Relaxed structures from a DFT study of Bi on Ga's site in Ga7AlAs8 (F-43m)

They can include metastable forms and reference structures, such as a clean host or a free molecule. Learned potentials proposed many of the starting structures, and made any amorphous part.

A periodic cell (Al8As64BiGa55), relaxed in r2SCAN:
128
Lattice="-11.3396 0 11.3396 0 11.3396 11.3396 -11.3396 11.3396 0" pbc="T T T"
As -4.283 4.286 1.423
As -7.071 7.073 1.42
As -1.625 1.616 1.627
As -9.759 9.753 1.585
Ga -11.337 14.224 2.892
As -4.281 1.422 4.28
As -7.089 4.259 4.253
As -1.422 4.285 4.28
As -9.922 7.073 4.272
As -4.258 7.092 4.255
As -12.764 9.917 4.261
As -7.07 9.922 4.273
As -9.926 12.754 4.26
Ga -5.671 0 5.67
Ga -8.506 2.839 5.665
Ga -2.836 2.838 5.676
Ga -11.343 5.676 5.665
Al -5.672 5.674 5.67
Ga -8.507 8.509 5.675
Al -11.344 11.336 5.672
Ga -8.503 14.174 5.67
As -7.062 1.42 7.061
As -9.919 4.286 7.059
As -4.255 4.258 7.087
As -12.759 7.082 7.093
As -7.087 7.091 7.085
As -1.42 7.07 7.067
As -15.594 9.92 7.089
As -9.927 9.925 7.089
As -4.28 9.921 7.064
As -12.757 12.755 7.086
As -7.086 12.757 7.088
As -9.922 15.591 7.086
Ga -5.667 2.839 8.505
Ga -8.505 5.681 8.504
Ga -17.005 8.498 8.505
Ga -11.341 8.504 8.506
Ga -5.677 8.508 8.505
Ga -14.176 11.341 8.506
Ga -8.505 11.339 8.505
Ga -2.882 11.343 8.46
Ga -11.342 14.175 8.504
Ga -5.667 14.172 8.506
Ga -14.175 17.009 8.507
As -9.709 1.625 9.711
As -1.595 9.74 9.748
As -12.752 4.247 9.931
As -7.062 4.285 9.919
As -15.588 7.083 9.922
As -9.926 7.088 9.926
As -4.277 7.07 9.92
As -18.421 9.92 9.92
As -12.759 9.923 9.924
As -7.089 9.925 9.926
As -15.596 12.758 9.923
As -9.923 12.757 9.923
As -4.257 12.751 9.928
As -12.758 15.594 9.924
As -7.085 15.59 9.923
As -9.921 18.414 9.921
Bi -11.336 0.035 11.328
Ga -17.015 5.678 11.338
Al -11.34 5.671 11.34
Ga -5.668 5.673 11.342
Ga -14.176 8.504 11.342
Ga -8.507 8.505 11.341
Al -17.007 11.338 11.337
Ga -11.342 11.342 11.341
Al -5.673 11.336 11.344
Ga -19.788 14.226 11.344
Ga -14.177 14.175 11.34
Ga -8.504 14.175 11.342
Ga -2.892 14.225 11.341
Al -11.342 17.006 11.341
Ga -14.221 19.795 11.352
As -9.929 4.249 12.753
As -12.755 7.086 12.755
As -7.092 7.083 12.758
As -15.594 9.924 12.756
As -9.925 9.924 12.757
As -4.259 9.917 12.763
As -18.422 12.753 12.753
As -12.76 12.758 12.76
As -7.086 12.755 12.757
As -15.597 15.589 12.761
As -9.925 15.593 12.757
As -12.763 18.416 12.762
Ga -14.178 5.681 14.177
Ga -8.508 5.662 14.173
Ga -17.008 8.509 14.175
Ga -11.343 8.505 14.175
Ga -19.803 11.349 14.217
Ga -14.177 11.338 14.177
Ga -8.506 11.34 14.176
Ga -17.012 14.171 14.177
Ga -11.34 14.175 14.177
Ga -5.678 14.178 14.176
Ga -14.18 17.001 14.181
Ga -8.508 17.009 14.174
Ga -17.017 19.838 14.178
Ga -11.354 19.8 14.217
Ga -14.23 22.669 14.231
As -9.923 7.084 15.588
As -12.756 9.925 15.594
As -7.089 9.921 15.594
As -15.591 12.76 15.594
As -9.924 12.757 15.594
As -18.427 15.591 15.593
As -12.76 15.589 15.597
As -15.596 18.423 15.596
Ga -11.338 5.675 17.013
Ga -14.177 8.508 17.006
Ga -8.505 8.499 17.006
Ga -17.012 11.345 17.006
Al -11.337 11.337 17.007
Ga -14.174 14.171 17.016
Al -17.009 17.005 17.01
Ga -14.178 19.837 17.017
As -9.92 9.92 18.423
As -12.752 12.749 18.426
As -15.592 15.59 18.428
As -18.423 18.423 18.423
Ga -11.341 14.227 19.788
Ga -19.839 17.003 19.84
Ga -14.172 16.999 19.849
Ga -22.667 19.796 19.802
Ga -19.791 22.67 19.791
Ga -19.805 19.801 22.666

A periodic cell (Al8As64BiGa55, charge +1, atomic moments summing to 0.5 μB), relaxed in r2SCAN:
128
Lattice="-11.3396 0 11.3396 0 11.3396 11.3396 -11.3396 11.3396 0" pbc="T T T"
Bi 0 0.001 -0.001
As -4.275 4.277 1.429
As -7.063 7.066 1.426
As -1.589 1.59 1.589
As -9.754 9.755 1.583
As -4.277 1.43 4.276
As -7.086 4.256 4.254
As -1.429 4.277 4.274
As -9.91 7.064 4.276
As -4.255 7.086 4.253
As -12.753 9.924 4.261
As -7.064 9.912 4.273
As -9.922 12.756 4.262
Al -5.669 5.671 5.668
Ga -8.505 8.507 5.681
Al -11.337 11.339 5.68
Ga -14.171 14.173 5.684
As -7.065 1.427 7.064
As -9.91 4.276 7.063
As -4.255 4.255 7.085
As -12.758 7.088 7.087
As -7.085 7.085 7.084
As -1.427 7.066 7.062
As -15.589 9.919 7.088
As -9.922 9.925 7.091
As -4.274 9.912 7.063
As -12.751 12.755 7.09
As -7.085 12.76 7.085
As -9.917 15.591 7.086
Ga -8.507 5.684 8.506
Ga -11.34 8.507 8.504
Ga -5.682 8.507 8.504
Ga -14.171 11.338 8.504
Ga -8.504 11.343 8.503
Ga -16.995 14.172 8.506
Ga -11.335 14.175 8.504
Ga -14.171 16.997 8.505
As -9.755 1.585 9.753
As -1.585 9.754 9.752
As -12.754 4.263 9.922
As -7.065 4.276 9.909
As -15.589 7.087 9.919
As -9.925 7.093 9.924
As -4.277 7.064 9.909
As -18.413 9.922 9.921
As -12.755 9.923 9.922
As -7.092 9.925 9.921
As -15.586 12.754 9.925
As -9.922 12.756 9.921
As -4.262 12.756 9.922
As -12.754 15.588 9.922
As -7.085 15.591 9.917
As -9.921 18.414 9.921
Al -11.339 5.681 11.338
Ga -14.173 8.506 11.336
Ga -8.505 8.507 11.34
Al -16.997 11.339 11.339
Ga -11.338 11.34 11.338
Al -5.681 11.339 11.336
Ga -14.171 14.174 11.341
Ga -8.505 14.175 11.334
Ga -17.009 17.008 11.349
Al -11.338 16.997 11.337
Ga -19.786 14.231 11.364
Ga -14.231 19.786 11.363
As -9.923 4.263 12.754
As -12.753 7.092 12.752
As -7.088 7.089 12.757
As -15.586 9.924 12.754
As -9.923 9.923 12.755
As -4.262 9.924 12.753
As -18.413 12.756 12.754
As -12.756 12.755 12.755
As -7.09 12.755 12.75
As -15.589 15.591 12.759
As -9.922 15.588 12.753
As -12.754 18.415 12.753
Ga -14.172 5.686 14.171
Ga -16.996 8.508 14.171
Ga -11.337 8.506 14.172
Ga -14.174 11.342 14.172
Ga -8.505 11.338 14.17
Ga -19.785 11.366 14.23
Ga -22.652 14.234 14.232
Ga -17.005 14.181 14.179
Ga -11.341 14.174 14.171
Ga -5.685 14.173 14.171
Ga -19.838 17.012 14.178
Ga -14.179 17.007 14.178
Ga -8.506 16.997 14.171
Ga -17.011 19.839 14.177
Ga -11.364 19.786 14.23
Ga -14.233 22.654 14.232
As -9.92 7.087 15.588
As -12.755 9.925 15.585
As -7.088 9.919 15.588
As -15.591 12.759 15.59
As -9.926 12.754 15.585
As -18.424 15.595 15.592
As -12.759 15.591 15.589
As -15.594 18.425 15.593
Ga -14.172 8.508 16.994
Ga -17.008 11.349 17.007
Al -11.339 11.339 16.996
Ga -19.836 14.18 17.01
Ga -14.18 14.181 17.004
Ga -8.507 14.172 16.994
Ga -22.668 17.01 17.008
Al -17.007 17.009 17.007
Ga -11.35 17.008 17.008
Ga -19.837 19.837 17.003
Ga -14.178 19.839 17.01
Ga -17.009 22.667 17.009
As -9.922 9.923 18.412
As -12.755 12.756 18.413
As -15.593 15.595 18.423
As -18.422 18.424 18.421
Ga -14.231 11.367 19.784
Ga -17.01 14.18 19.836
Ga -11.365 14.231 19.785
Ga -19.836 17.006 19.836
Ga -14.179 17.012 19.837
Ga -22.65 19.788 19.786
Ga -17.004 19.837 19.837
Ga -19.788 22.651 19.787
Ga -19.786 19.788 22.65
Ga -14.233 14.234 22.652
Ga -17.009 17.01 22.668

A periodic cell (Al4As32BiGa27, charge +2), relaxed in HSE06 with forces of up to 0.14 eV/Å left:
64
Lattice="0 11.3396 0 -11.3396 0 0 0 0 11.3396" pbc="T T T"
Ga -8.44 2.9 0.04
Ga -5.665 5.676 0.004
Al -0.006 5.664 0.001
Al -5.675 11.333 0.001
Ga -2.886 8.454 0.061
As -7.079 1.413 1.412
As -9.927 4.26 1.412
As -4.266 4.257 1.421
As -7.083 7.075 1.423
As -1.428 7.06 1.423
As -4.28 9.912 1.424
As -1.538 1.512 1.535
As -9.828 9.802 1.534
Ga -5.675 2.837 2.835
Ga -8.502 5.665 2.835
Ga -2.854 5.662 2.849
Ga -5.678 8.486 2.85
Ga -8.462 0.04 2.882
Ga -11.3 2.878 2.883
Ga -0.067 8.453 2.882
Ga -2.887 11.273 2.882
As -7.085 4.255 4.246
As -9.93 1.409 4.267
As -4.257 1.425 4.252
As -1.427 4.258 4.261
As -9.914 7.083 4.252
As -4.266 7.073 4.263
As -7.082 9.914 4.261
As -1.428 9.912 4.276
Ga -8.5 2.841 5.653
Ga -2.84 2.838 5.67
Al -5.679 5.661 5.675
Ga -0.006 5.675 5.66
Ga -8.501 8.5 5.669
Ga -2.854 8.486 5.674
Ga -5.664 11.333 5.66
Al -0.006 11.333 5.671
As -7.065 1.435 7.059
As -1.418 1.414 7.075
As -9.904 4.275 7.06
As -4.25 4.255 7.081
As -7.085 7.09 7.082
As -1.425 7.074 7.077
As -9.926 9.922 7.075
As -4.265 9.915 7.078
Ga -0.045 2.899 8.435
Ga -8.44 11.295 8.435
Ga -2.887 0.04 8.458
Ga -5.659 2.841 8.494
Ga -8.499 5.681 8.495
Ga -2.84 5.666 8.497
Ga -11.3 8.454 8.458
Ga -5.673 8.5 8.498
As -9.771 1.569 9.767
As -1.537 9.803 9.825
As -4.272 1.411 9.925
As -7.063 4.276 9.901
As -1.418 4.26 9.921
As -9.93 7.069 9.925
As -4.256 7.083 9.911
As -7.08 9.922 9.921
Bi -11.315 0.025 11.313
Ga -2.886 2.877 11.296
Ga -8.462 8.453 11.296

A periodic cell (Al4As32BiGa27, charge +1, net moment 1 μB), relaxed in HSE06:
64
Lattice="0 11.3396 0 -11.3396 0 0 0 0 11.3396" pbc="T T T"
Ga -8.464 2.88 0.024
Ga -5.682 5.667 0.006
Al -0.01 5.667 0
Ga -2.884 8.461 0.015
Al -5.677 11.336 -0.001
Bi -0.024 11.327 0.013
As -7.081 1.418 1.414
As -9.927 4.264 1.414
As -4.276 4.274 1.424
As -7.074 7.072 1.423
As -1.421 7.084 1.412
As -4.261 9.924 1.412
As -1.581 1.6 1.571
As -9.752 9.771 1.564
Ga -5.674 2.839 2.837
Ga -8.505 5.671 2.837
Ga -2.845 5.679 2.836
Ga -5.667 8.5 2.836
Ga -8.451 0.028 2.887
Ga -11.317 2.896 2.89
Ga -0.024 8.461 2.875
Ga -2.886 11.319 2.877
As -9.932 1.413 4.259
As -4.28 1.42 4.27
As -7.092 4.253 4.25
As -1.433 4.275 4.267
As -9.926 7.066 4.269
As -4.266 7.08 4.257
As -7.071 9.913 4.266
As -1.422 9.923 4.252
Ga -8.508 2.838 5.662
Ga -2.847 2.84 5.664
Al -5.68 5.663 5.671
Ga -0.015 5.667 5.673
Ga -8.505 8.497 5.663
Ga -2.846 8.499 5.658
Ga -5.681 11.333 5.673
Al -0.009 11.336 5.667
As -7.079 1.427 7.07
As -1.423 1.418 7.071
As -9.92 4.269 7.069
As -4.26 4.253 7.082
As -7.091 7.085 7.081
As -1.432 7.072 7.066
As -9.926 9.921 7.07
As -4.274 9.914 7.063
Ga -2.895 0.029 8.442
Ga -11.315 8.45 8.445
Ga -5.671 2.838 8.499
Ga -0.034 2.88 8.454
Ga -8.506 5.673 8.498
Ga -2.847 5.671 8.496
Ga -5.673 8.497 8.495
Ga -8.466 11.309 8.456
As -1.573 9.772 9.744
As -9.796 1.549 9.787
As -4.268 1.413 9.923
As -7.077 4.268 9.911
As -1.424 4.264 9.916
As -9.932 7.074 9.923
As -4.278 7.067 9.916
As -7.08 9.921 9.917
Ga -2.899 2.896 11.306
Ga -8.453 8.449 11.305

A periodic cell (Al4As32BiGa27), relaxed in HSE06:
64
Lattice="0 11.3396 0 -11.3396 0 0 0 0 11.3396" pbc="T T T"
Al -5.667 0.006 0.001
Ga -8.511 2.841 0.025
Ga -5.709 5.645 0.016
Al -0.006 5.686 0.002
Bi -0.158 11.198 0.153
As -7.069 1.432 1.42
As -9.92 4.283 1.42
As -4.279 4.298 1.431
As -7.055 7.074 1.431
As -1.405 7.126 1.401
As -4.225 9.947 1.401
As -1.605 1.716 1.601
As -9.64 9.75 1.598
Ga -5.664 2.853 2.847
Ga -8.5 5.688 2.847
Ga -2.827 5.709 2.823
Ga -5.644 8.525 2.823
Ga -8.423 0.03 2.899
Ga -2.874 0.051 2.87
Ga -11.321 2.93 2.9
Ga -11.302 8.479 2.869
As -1.405 9.947 4.221
As -9.927 1.425 4.253
As -4.304 1.419 4.299
As -7.092 4.26 4.261
As -1.435 4.298 4.274
As -9.934 7.049 4.299
As -4.257 7.096 4.253
As -7.055 9.917 4.274
Ga -2.828 8.525 5.64
Al -0.006 0.006 5.662
Ga -8.511 2.841 5.676
Ga -2.852 2.852 5.66
Ga -0.021 5.645 5.704
Al -5.675 5.677 5.671
Ga -8.5 8.5 5.66
Ga -5.708 11.332 5.704
As -7.11 1.425 7.106
As -1.425 1.432 7.064
As -9.928 4.243 7.105
As -4.266 4.26 7.088
As -7.092 7.086 7.087
As -1.436 7.074 7.051
As -9.92 9.927 7.065
As -4.279 9.917 7.051
Ga -2.903 0.03 8.419
Ga -11.322 8.448 8.419
Ga -5.68 2.841 8.507
Ga -0.03 2.841 8.506
Ga -8.511 5.671 8.507
Ga -2.852 5.688 8.496
Ga -5.665 8.5 8.496
Ga -8.511 11.322 8.506
As -1.602 9.75 9.636
As -9.907 1.446 9.902
As -4.257 1.425 9.923
As -7.11 4.242 9.924
As -1.425 4.283 9.916
As -4.303 7.049 9.929
As -9.927 7.095 9.923
As -7.069 9.928 9.916
Ga -2.904 2.93 11.317
Ga -8.424 8.448 11.317
Ga -2.874 8.478 11.297

A periodic cell (Al4As32BiGa27, charge -2), relaxed in HSE06:
64
Lattice="0 11.3396 0 -11.3396 0 0 0 0 11.3396" pbc="T T T"
Ga -5.592 5.681 0.009
Al 0 5.661 0
Ga -2.843 8.522 0.01
Al -5.67 11.321 0.02
Ga -2.826 2.775 0.098
Ga -8.49 2.951 0.081
Ga -8.449 8.44 0.055
As -1.35 1.33 1.349
As -7.099 1.417 1.436
As -4.252 4.242 1.443
As -7.039 7.016 1.448
As -1.416 7.096 1.415
As -4.243 9.937 1.446
As -9.973 4.263 1.483
As -9.782 9.837 1.535
Ga -2.813 0.074 2.814
Ga -0.098 2.774 2.824
Ga -2.841 5.67 2.84
Ga -5.662 8.492 2.838
Ga -0.011 8.522 2.841
Ga -8.483 0.002 2.908
Ga -5.68 2.826 2.863
Ga -8.51 5.636 2.864
As -9.919 7.093 4.216
As -1.445 9.937 4.244
As -9.954 1.419 4.273
As -4.266 1.407 4.266
As -7.114 4.213 4.299
As -1.442 4.242 4.251
As -4.273 7.063 4.273
As -7.056 9.912 4.271
Ga -0.01 5.681 5.592
Ga -8.51 8.482 5.642
Ga -5.691 0.013 5.69
Ga -8.522 2.781 5.743
Ga -2.863 2.827 5.678
Al -5.694 5.644 5.693
Ga -2.839 8.492 5.662
Al -0.02 11.321 5.671
As -9.972 4.311 7.023
As -1.449 7.016 7.039
As -9.966 9.847 7.024
As -1.437 1.417 7.098
As -4.298 4.213 7.113
As -7.101 7.077 7.101
As -4.273 9.912 7.056
As -7.157 1.289 7.157
Ga -0.056 8.44 8.447
Ga -2.909 0.002 8.482
Ga -5.742 2.782 8.521
Ga -0.083 2.95 8.49
Ga -8.529 5.644 8.528
Ga -2.864 5.636 8.51
Ga -5.642 8.482 8.509
Ga -8.669 11.138 8.669
As -9.345 2.15 9.345
As -1.537 9.836 9.78
As -9.938 7.101 9.938
As -4.217 7.094 9.918
As -4.273 1.419 9.954
As -7.023 4.31 9.97
As -1.483 4.263 9.973
As -7.023 9.847 9.966
Bi -10.675 11.248 10.673

A periodic cell (Al4As32BiGa27, charge -1, net moment 1 μB), relaxed in HSE06:
64
Lattice="0 11.3396 0 -11.3396 0 0 0 0 11.3396" pbc="T T T"
Al -0.007 5.649 0.007
Ga -5.609 5.681 0.008
Ga -8.477 8.44 0.044
Ga -2.857 8.496 0.023
Al -5.682 11.319 0.019
Ga -2.842 2.795 0.054
Ga -8.463 2.905 0.081
As -1.38 1.379 1.379
As -4.253 4.241 1.433
As -7.05 7.035 1.438
As -1.421 7.078 1.42
As -4.257 9.923 1.439
As -7.092 1.399 1.452
As -9.953 4.251 1.464
As -9.811 9.824 1.539
Ga -2.811 0.027 2.811
Ga -0.054 2.794 2.841
Ga -2.844 5.658 2.843
Ga -5.668 8.484 2.845
Ga -5.674 2.827 2.856
Ga -8.507 5.649 2.856
Ga -0.024 8.496 2.856
Ga -8.486 11.327 2.908
As -4.238 1.41 4.238
As -9.915 7.096 4.237
As -9.948 1.405 4.278
As -7.106 4.225 4.282
As -1.433 4.241 4.252
As -4.271 7.058 4.271
As -7.065 9.9 4.278
As -1.439 9.922 4.257
Ga -0.009 5.681 5.609
Ga -5.648 11.336 5.647
Ga -8.52 2.802 5.715
Ga -2.856 2.828 5.673
Al -5.692 5.646 5.691
Ga -8.513 8.492 5.677
Ga -2.847 8.484 5.668
Al -0.02 11.319 5.682
As -9.97 4.298 7.033
As -1.439 7.035 7.05
As -7.076 1.341 7.077
As -1.453 1.399 7.091
As -4.282 4.226 7.105
As -7.106 7.068 7.106
As -9.959 9.88 7.084
As -4.279 9.9 7.065
Ga -5.715 2.802 8.52
Ga -0.081 2.905 8.463
Ga -8.529 5.638 8.528
Ga -2.857 5.649 8.507
Ga -0.045 8.44 8.476
Ga -5.678 8.492 8.512
Ga -8.542 11.252 8.542
Ga -2.91 11.327 8.486
As -9.32 2.094 9.32
As -1.54 9.823 9.809
As -4.278 1.405 9.948
As -9.943 7.08 9.942
As -4.237 7.096 9.915
As -7.033 4.297 9.969
As -1.464 4.251 9.953
As -7.084 9.88 9.959
Bi -10.842 0.017 10.84

A periodic cell (Al4As32BiGa27, charge +2), relaxed in DD-RSH-CAM with forces of up to 0.16 eV/Å left:
64
Lattice="0 11.3396 0 -11.3396 0 0 0 0 11.3396" pbc="T T T"
Ga -8.44 2.899 0.04
Ga -5.664 5.677 0.004
Al -0.007 5.663 0.002
Al -5.676 11.333 0.002
Ga -2.886 8.454 0.063
As -7.077 1.411 1.409
As -9.929 4.262 1.409
As -4.264 4.256 1.421
As -7.085 7.076 1.422
As -1.425 7.057 1.42
As -4.283 9.915 1.42
As -1.535 1.506 1.532
As -9.834 9.804 1.531
Ga -5.674 2.837 2.834
Ga -8.503 5.665 2.835
Ga -2.854 5.661 2.849
Ga -5.679 8.486 2.85
Ga -8.465 0.039 2.879
Ga -11.301 2.876 2.88
Ga -0.068 8.453 2.882
Ga -2.887 11.272 2.882
As -7.083 4.257 4.247
As -9.935 1.405 4.269
As -4.256 1.426 4.251
As -1.426 4.257 4.26
As -9.914 7.084 4.251
As -4.269 7.07 4.266
As -7.084 9.915 4.26
As -1.425 9.914 4.279
Ga -8.501 2.84 5.652
Ga -2.84 2.837 5.669
Al -5.68 5.66 5.676
Ga -0.007 5.676 5.659
Ga -8.502 8.5 5.669
Ga -2.854 8.486 5.675
Ga -5.664 11.333 5.66
Al -0.007 11.333 5.672
As -7.065 1.437 7.059
As -1.415 1.411 7.073
As -9.903 4.275 7.061
As -4.251 4.257 7.079
As -7.083 7.088 7.079
As -1.424 7.076 7.079
As -9.929 9.925 7.073
As -4.264 9.915 7.08
Ga -0.045 2.899 8.436
Ga -8.44 11.294 8.435
Ga -2.884 0.04 8.461
Ga -5.658 2.84 8.495
Ga -8.5 5.683 8.496
Ga -2.839 5.666 8.498
Ga -11.3 8.457 8.46
Ga -5.673 8.5 8.499
As -9.769 1.57 9.764
As -1.534 9.806 9.831
As -4.274 1.407 9.93
As -7.063 4.276 9.9
As -1.415 4.262 9.924
As -9.934 7.066 9.93
As -4.255 7.084 9.911
As -7.078 9.925 9.924
Bi -11.31 0.03 11.308
Ga -2.883 2.875 11.296
Ga -8.465 8.456 11.296

A periodic cell (Al4As32BiGa27, charge +1, net moment 1 μB), relaxed in DD-RSH-CAM with forces of up to 0.10 eV/Å left:
64
Lattice="0 11.3396 0 -11.3396 0 0 0 0 11.3396" pbc="T T T"
Ga -8.466 2.879 0.024
Ga -5.683 5.667 0.006
Al -0.011 5.666 0.001
Ga -2.882 8.462 0.015
Al -5.677 11.335 0.001
Bi -0.024 11.327 0.014
As -7.078 1.417 1.411
As -9.928 4.266 1.411
As -4.275 4.273 1.423
As -7.076 7.074 1.423
As -1.418 7.083 1.409
As -4.262 9.926 1.409
As -1.578 1.599 1.568
As -9.754 9.774 1.561
Ga -5.673 2.839 2.837
Ga -8.506 5.672 2.837
Ga -2.845 5.679 2.836
Ga -5.667 8.5 2.836
Ga -8.452 0.03 2.885
Ga -11.315 2.895 2.888
Ga -0.025 8.462 2.873
Ga -2.885 11.319 2.876
As -9.936 1.409 4.261
As -4.28 1.419 4.27
As -7.089 4.255 4.251
As -1.432 4.274 4.266
As -9.927 7.066 4.269
As -4.269 7.077 4.26
As -7.073 9.913 4.265
As -1.419 9.925 4.253
Ga -8.509 2.837 5.662
Ga -2.847 2.839 5.662
Al -5.681 5.662 5.672
Ga -0.016 5.667 5.674
Ga -8.505 8.497 5.661
Ga -2.845 8.499 5.659
Ga -5.683 11.332 5.674
Al -0.01 11.335 5.667
As -7.081 1.427 7.072
As -1.42 1.417 7.067
As -9.919 4.267 7.07
As -4.261 4.255 7.08
As -7.088 7.084 7.078
As -1.431 7.074 7.068
As -9.928 9.924 7.067
As -4.273 9.914 7.065
Ga -2.893 0.03 8.443
Ga -11.313 8.452 8.446
Ga -5.671 2.837 8.5
Ga -0.035 2.878 8.456
Ga -8.507 5.674 8.498
Ga -2.847 5.672 8.497
Ga -5.671 8.497 8.496
Ga -8.467 11.307 8.457
As -1.569 9.775 9.746
As -9.799 1.545 9.79
As -4.271 1.409 9.927
As -7.079 4.267 9.91
As -1.421 4.267 9.918
As -9.936 7.071 9.927
As -4.277 7.067 9.918
As -7.077 9.924 9.919
Ga -2.898 2.896 11.305
Ga -8.455 8.451 11.303

A periodic cell (Al4As32BiGa27), relaxed in DD-RSH-CAM:
64
Lattice="0 11.3396 0 -11.3396 0 0 0 0 11.3396" pbc="T T T"
Al -5.666 0.006 0.002
Ga -8.517 2.835 0.024
Ga -5.712 5.641 0.017
Al -0.006 5.686 0.002
Bi -0.177 11.179 0.173
As -7.064 1.432 1.415
As -9.92 4.289 1.415
As -4.277 4.298 1.431
As -7.055 7.076 1.432
As -1.401 7.128 1.397
As -4.224 9.951 1.397
As -1.604 1.724 1.6
As -9.632 9.75 1.597
Ga -5.662 2.853 2.848
Ga -8.5 5.69 2.848
Ga -2.826 5.71 2.821
Ga -5.642 8.527 2.821
Ga -8.42 0.036 2.898
Ga -2.872 0.053 2.868
Ga -11.316 2.933 2.9
Ga -11.3 8.481 2.867
As -1.401 9.951 4.22
As -9.929 1.423 4.255
As -4.305 1.417 4.3
As -7.089 4.263 4.263
As -1.436 4.298 4.272
As -9.936 7.047 4.3
As -4.26 7.093 4.255
As -7.055 9.916 4.272
Ga -2.826 8.527 5.638
Al -0.006 0.006 5.661
Ga -8.511 2.842 5.676
Ga -2.853 2.853 5.657
Ga -0.022 5.641 5.708
Al -5.675 5.676 5.671
Ga -8.5 8.499 5.657
Ga -5.712 11.331 5.708
As -7.114 1.425 7.11
As -1.419 1.432 7.059
As -9.927 4.239 7.109
As -4.267 4.263 7.085
As -7.089 7.085 7.084
As -1.436 7.076 7.052
As -9.92 9.932 7.059
As -4.277 9.916 7.051
Ga -2.902 0.036 8.416
Ga -11.316 8.449 8.416
Ga -5.68 2.841 8.507
Ga -0.029 2.835 8.512
Ga -8.51 5.671 8.506
Ga -2.853 5.69 8.496
Ga -5.662 8.499 8.496
Ga -8.517 11.322 8.512
As -1.602 9.75 9.629
As -9.925 1.427 9.92
As -4.259 1.423 9.925
As -7.114 4.238 9.923
As -1.419 4.289 9.916
As -4.305 7.048 9.931
As -9.929 7.092 9.925
As -7.064 9.932 9.916
Ga -2.904 2.933 11.312
Ga -8.42 8.449 11.312
Ga -2.872 8.48 11.296

A periodic cell (Al4As32BiGa27, charge -2), relaxed in DD-RSH-CAM:
64
Lattice="0 11.3396 0 -11.3396 0 0 0 0 11.3396" pbc="T T T"
Ga -5.588 5.683 0.009
Ga -2.842 8.525 0.014
Al -5.669 11.321 0.021
Ga -2.823 2.771 0.1
Ga -8.491 2.946 0.084
Ga -8.453 8.445 0.053
As -1.338 1.316 1.337
As -7.096 1.413 1.434
As -4.25 4.24 1.444
As -7.042 7.016 1.446
As -1.413 7.092 1.412
As -4.246 9.94 1.446
As -9.978 4.263 1.481
As -9.789 9.845 1.531
Ga -2.81 0.075 2.811
Ga -0.1 2.77 2.821
Ga -2.841 5.671 2.841
Ga -5.663 8.49 2.837
Ga -0.014 8.525 2.84
Ga -8.486 0.005 2.909
Ga -5.68 2.827 2.864
Ga -8.51 5.633 2.864
As -1.444 4.239 4.249
As -9.916 7.097 4.214
As -1.445 9.94 4.247
As -9.958 1.419 4.277
As -4.263 1.407 4.263
As -7.113 4.213 4.305
As -4.278 7.059 4.277
As -7.057 9.911 4.269
Ga -0.011 5.683 5.587
Ga -8.508 8.484 5.642
Ga -5.687 0.01 5.686
Ga -8.523 2.779 5.749
Ga -2.864 2.827 5.679
Al -5.696 5.643 5.695
Ga -2.838 8.49 5.663
Al -0.021 11.321 5.67
As -9.975 4.31 7.023
As -1.447 7.015 7.042
As -9.968 9.853 7.02
As -1.435 1.413 7.095
As -4.305 4.213 7.112
As -7.102 7.072 7.101
As -4.271 9.911 7.056
As -7.155 1.281 7.156
Ga -2.911 0.005 8.485
Ga -5.748 2.779 8.522
Ga -0.085 2.946 8.491
Ga -8.532 5.638 8.531
Ga -2.865 5.633 8.51
Ga -0.053 8.444 8.451
Ga -5.643 8.483 8.508
Ga -8.664 11.14 8.664
As -9.33 2.157 9.33
As -1.533 9.844 9.787
As -9.941 7.1 9.94
As -4.214 7.098 9.916
As -4.276 1.42 9.958
As -7.023 4.31 9.973
As -1.482 4.263 9.979
As -7.02 9.852 9.969
Bi -10.679 11.263 10.677
Al -11.338 5.659 11.338

A periodic cell (Al4As32BiGa27, charge -1, net moment 1 μB), relaxed in DD-RSH-CAM:
64
Lattice="0 11.3396 0 -11.3396 0 0 0 0 11.3396" pbc="T T T"
Al -0.006 5.648 0.006
Ga -5.603 5.683 0.008
Ga -8.479 8.443 0.043
Ga -2.854 8.499 0.025
Al -5.682 11.318 0.02
Ga -2.841 2.792 0.053
Ga -8.463 2.904 0.085
As -1.372 1.37 1.372
As -4.251 4.238 1.434
As -7.052 7.034 1.437
As -1.418 7.075 1.417
As -4.26 9.924 1.437
As -7.089 1.395 1.45
As -9.957 4.253 1.462
As -9.817 9.833 1.532
Ga -2.809 0.022 2.81
Ga -0.052 2.791 2.839
Ga -2.844 5.658 2.843
Ga -5.669 8.482 2.846
Ga -5.675 2.828 2.857
Ga -8.506 5.647 2.857
Ga -0.026 8.499 2.853
Ga -8.489 11.328 2.91
As -4.234 1.411 4.234
As -1.434 4.238 4.249
As -9.913 7.1 4.233
As -9.951 1.403 4.282
As -7.104 4.225 4.288
As -4.275 7.053 4.275
As -7.065 9.899 4.276
As -1.437 9.924 4.261
Ga -0.009 5.683 5.603
Ga -5.645 11.334 5.644
Ga -8.521 2.799 5.721
Ga -2.857 2.828 5.674
Al -5.693 5.645 5.693
Ga -8.512 8.492 5.678
Ga -2.847 8.483 5.669
Al -0.021 11.318 5.682
As -9.973 4.299 7.032
As -7.078 1.332 7.078
As -1.452 1.395 7.089
As -4.288 4.225 7.104
As -1.438 7.033 7.051
As -7.106 7.063 7.105
As -9.963 9.883 7.08
As -4.278 9.899 7.066
Ga -5.72 2.799 8.52
Ga -0.085 2.904 8.463
Ga -8.531 5.633 8.53
Ga -2.858 5.647 8.506
Ga -0.044 8.442 8.478
Ga -5.679 8.492 8.512
Ga -8.546 11.248 8.546
Ga -2.911 11.328 8.488
As -9.31 2.107 9.31
As -1.534 9.832 9.815
As -9.946 7.079 9.945
As -4.233 7.101 9.912
As -4.282 1.403 9.951
As -7.032 4.298 9.971
As -1.463 4.253 9.957
As -7.08 9.883 9.963
Bi -10.841 0.041 10.84
